Calculated properties

According to r2SCAN, ScAg2Si2 [I4/mmm] has an electronic density of states at the Fermi level N(E_F) of 0.24 per eV per atom.

According to r2SCAN, Ca2IrPtZn [Imm2] has an electronic density of states at the Fermi level N(E_F) of 0.29 per eV per atom.

According to r2SCAN, Ru5Pt4 [I4/mmm] has an electronic density of states at the Fermi level N(E_F) of 0.85 per eV per atom.

According to r2SCAN+rVV10, La6GeAs3Cl2 [C2/m] has an electronic density of states at the Fermi level N(E_F) of 0.43 per eV per atom.

According to r2SCAN+rVV10, La4Sb3Te [P2/c] has an electronic density of states at the Fermi level N(E_F) of 0.30 per eV per atom.

According to r2SCAN, Sc3Te [P4/mmm] has an electronic density of states at the Fermi level N(E_F) of 0.89 per eV per atom.

According to r2SCAN, CrPd12Cu3 [P4/mmm] has an electronic density of states at the Fermi level N(E_F) of 1.15 per eV per atom.

According to r2SCAN, LaNi2GeP [P4/nmm] has an electronic density of states at the Fermi level N(E_F) of 0.48 per eV per atom.